[r2SCAN meta-GGA] Si (space group Fd-3m, no. 227), positive (interstitial-type) Frank partial with an Mn interstitial, Burgers vector 1/3⟨111⟩, line along ⟨110⟩, fault plane (111), core structure: 5/7 ring, with every atom fourfold, one defect per 15.4 Å of line: distance from Mn to its nearest atom (at the core, charge +1) = 2.37 Å, Löwdin charge of Mn (at the core, charge +1) = 0.88 e, Hirshfeld moment of Mn (at the core, charge +1) = 3.59 μB, distance of its best site from the core's centre (charge +1) = 2.3 Å, excess Voronoi volume of its best site in the clean core (charge +1) = 5.1 %